Q: What does optB88-vdW give for TiTaSi (space group P4/nmm)?
A: The volume is 16.7 Å³/atom.

Q: What does HSE06 hybrid DFT give for tetragonal Mo7Ti (space group P4/mmm, No. 123) ((001) plane strained biaxially by -3%) (remark: without LO-TO splitting)?
A: The highest zone-center phonon is 334 cm-1.

Task: estimate the r2SCAN+D3(BJ) result for rhombohedral NbKO3.
Answer: static dielectric constant 38.5
Experiment gives NbKO3 (Amm2) a static permittivity of 700 (293 K, approximate value).

Q: What does PET-MAD-S 1.6 (machine-learned potential) give for tetragonal RuHfY4 (space group P4/mmm, No. 123)?
A: The formation energy is -0.09 eV/atom.

Task: estimate the HISS result for tetragonal TiPS (space group P4/nmm, No. 129) (same cell size and shape as ZrPS).
Answer: calculated band gap 0.00 eV

Task: estimate the r2SCAN meta-GGA result for Na2Hf2O5 (space group C2/m) (+1.5% uniaxial strain along [100]) (remark: without LO-TO splitting).
Answer: highest zone-center phonon 810 cm-1

Task: estimate the r2SCAN+rVV10 result for ScGeSbSe4 (space group R3m).
Answer: formation energy -0.82 eV/atom

Task: estimate the PET-OMat-S (machine-learned potential) result for tetragonal PbSr4Te5 (space group I4/mmm, No. 139).
Answer: elastic constant C44 13.28 GPa, Poisson's ratio (Hill average) 0.255, longitudinal speed of sound in a polycrystal 3.370 km/s, transverse speed of sound in a polycrystal 1.934 km/s and elastic Debye temperature 191.0 K